Calculated properties

| crystal | case | functional | remark | result |
|---|---|---|---|---|
| Pca2_1 ZrO2 (001) slab in vacuum (3 cation layers) | 1 O²⁻ relocated to the positive face from the negative face for every 53 Å², 1 by 2 surface cell, polar direction parallel to c | PBEsol on r²SCAN+rVV10 geometries | not checked against measurements; the bare film is only metastable; it may have no barrier to the lower form; only metastable | reaction energy ΔE_r for placing charges on the bare slab's two surfaces (per pair, exothermic if negative) -2.047 eV |
| otherwise H-terminated Ge(110) | band of the symmetric B-H stretch of BH2 bonded to two Ge (one mode per cell) at the reacting site after the step B2H6(g) → BH3* + BH3(g) (at two bonded surface atoms (bare Ge and bare Ge)), in-plane cell area of 1.4 nm² | rev-vdW-DF2 | the product may have lower forms | avg. bond length (stretching bonds) 1.202 Å |
| amorphous In-Ga mixed oxide with a molar In-to-Ga ratio of 1:5 | O atom (bonded to 1 In and 2 Ga; 2.64 Å from the defect) at an O vacancy holding one H (charge -1; as H on metal; the missing O was bonded to 1 In and 2 Ga; nearest metals Ga at 1.6 Å, In at 1.7 Å, Ga at 2.2 Å, Ga at 3.3 Å and In at 3.4 Å) | r2SCAN | such values missed their lab check; a learned potential made the glass; metals trap two of the electrons, and in HSE06 such forms are almost never as stable as charge +1; includes a lasting rearrangement of the glass | oxygen-17 quadrupolar coupling C_Q 5.91 MHz; quadrupolar asymmetry parameter η_Q 0.44 |
| AlN | Zr_{Al}–Zn_{Al}, charge -1, spin 1/2, about Cs symmetry, nucleus: N with 3 Al at 1.84 to 1.87 Å and 1 Zr at 2.13 Å, 2.13 Å from the atom with the most spin, mean of 2 alike | r²SCAN on HSE06 geometries | in a test radical the isotropic part was over 25% off the all-electron value | a_iso(¹⁴N) 0.64 MHz; ¹⁴N dipolar HFCC A_dip (A∥ = A_iso + 2A_dip) 1.64 MHz |